DFT results

| formula | space group | system | theory | formation energy [eV] |
|---|---|---|---|---|
| Ni₂GeSi | Pmn2₁ | neutral vacancy on the Ni sublattice (V_Ni), 2a position, fractional coordinates 0, 0.23, 0, nickel-rich environment | r²SCAN | 1.66 |